6H-silicon carbide by r²SCAN => high-frequency dielectric constant ε_∞ (r2SCAN) 6.61; vs experimental value: electronic permittivity = 6.7 (6H, 300 K)
SrCdO2 (space group P3m1) by r²SCAN => high-frequency dielectric constant ε_∞ (r2SCAN) 4.21
Hf3ZrO8 (space group I-42m) by r²SCAN => high-frequency dielectric constant ε_∞ (r2SCAN) 4.81
rhombohedral Al₅BiSb₄ (aluminum bismuth antimonide) (space group No. 160) by r²SCAN => high-frequency dielectric constant ε_∞ (r2SCAN) 10.55
monoclinic KSbS₂ (space group No. 15) by r²SCAN => high-frequency dielectric constant ε_∞ (r2SCAN) 5.32
Cd2GaF7 (space group C2/m) by r²SCAN => high-frequency dielectric constant ε_∞ (r2SCAN) 2.53
tetragonal Zn₂SnP₂Te (space group No. 119) by r²SCAN => high-frequency dielectric constant ε_∞ (r2SCAN) 10.18
monoclinic lithium metavanadate (LiVO₃) (space group No. 4) by r²SCAN => high-frequency dielectric constant ε_∞ (r2SCAN) 3.10
Hg3ZnAu8O16 (space group C2) by r²SCAN => high-frequency dielectric constant ε_∞ (r2SCAN) 7.81
CuZn2GaS4 (space group I-4) by r²SCAN => high-frequency dielectric constant ε_∞ (r2SCAN) 6.26
rhombohedral Na₄Zn₃V₃O₁₂Cl (space group No. 161) by r²SCAN => high-frequency dielectric constant ε_∞ (r2SCAN) 3.03
Ba2Sr2AsPH2 (space group P21) by r²SCAN => high-frequency dielectric constant ε_∞ (r2SCAN) 6.29